crystal, symmetry, method, remark, electron band mass [mₑ]
BiGaTe2, R-3m, DFT (r2SCAN), -, 0.17
HgPbSeTe, Cm, DFT (r2SCAN), doubtful: the gap is so narrow that the bands may be inverted, 0.12
IIrTe, P3m1, DFT (LDA), -, 0.48
MgSe4SiTl2, I-42m, DFT (PBEsol), -, 0.28
RbAg2RhF6, R-3, DFT (r2SCAN), -, 0.58
Bi2CdK4, R-3m, DFT (r2SCAN), -, 0.20
Al5Ga2P4Sb3, R3m, hybrid DFT (HSE06), -, 0.16
AsBaHZn, P3m1, hybrid DFT (HSE06), -, 0.20
Ca2GeO8SiSr2, C2, HISS, -, 0.44
Mg5S4Te, R3m, PBEsol+D3(BJ), -, 0.24
MgLu2HfO6, R-3, DFT (r2SCAN), -, 0.49
NaPS, P21/m, hybrid DFT (HSE06), -, 0.35
CdPb2Sn2Te5, P3m1, HLE17, -, 0.23
BaS4Sr3, Cmmm, hybrid DFT (HSE06), doubtful, 0.42
Cd2MgSe4Zn, P-42m, HSEsol, -, 0.14
CaO2S2Sr3, Cmmm, DFT (PBEsol), -, 0.41
AlBiTe3, P21/m, DFT (r2SCAN), -, 0.24
CdMg3SSe2Te, Cm, hybrid DFT (HSE06), -, 0.21
cubic potassium hexafluorogermanate, -, DFT (LDA), -, 0.62
F2N2Zn, C2/m, vdW-DF2, -, 0.79
AsBaNa, F-43m, MS2, -, 0.23
Cd2HgS2Se2Zn, Pmm2, DFT (r2SCAN), -, 0.10
Al4O10SnTi, Amm2, DFT (LDA), -, 4.08
MgN6 (magnesium azide), Fddd, DFT (PBEsol), doubtful: two programs disagree under PBEsol, 3.21